| Compound | Symmetry | System | Theory | Remark | Calculated VBM–CBM gap [eV] | measured |
|---|---|---|---|---|---|---|
| trigonal Cs3NaO8W2 | P-3m1 | - | PBEsol | - | 4.99 | - |
| IrPt | R-3m | - | HISS+SOC | - | 0.00 | - |
| triclinic O5V2 | P-1 | at 12 gigapascals | PBEsol | doubtful: two programs disagree under PBEsol | 1.10 | O5V2 (Pmmn) at ambient pressure: band gap 2.1 eV |
| LaPtI | P-3m1 | +1.5% biaxial strain in the (0001) plane | LDA | - | 0.99 | - |
| KLiPdCl6 | P312 | -0.8% biaxial strain in the (11-20) plane | HSE06 | - | 2.70 | - |
| orthorhombic F3OW | Cmcm | ε_biax = +2.4% in the (100) plane, all other strains zero | optB88-vdW | - | 0.00 | - |
| rhombohedral Ag2Cl6GaNa | R3 | - | evGW0@r²SCAN | - | 4.67 | - |
| Ti3ZnO | P63/mmc | - | LDA | - | 0.00 | - |
| trigonal CdSeTeZn | P3m1 | ε_biax = -4.5% in the (0001) plane, all other strains zero | B3LYP | - | 1.27 | - |
| tetragonal Ru3V2 | I4/mmm | - | LDA | - | 0.00 | - |
| tetragonal AsLuO8VY | I-4m2 | - | LDA+U | - | 3.54 | - |
| rhombohedral AlAs6In6Sb | R3m | at 4 gigapascals | HISS+SOC | - | 0.31 | - |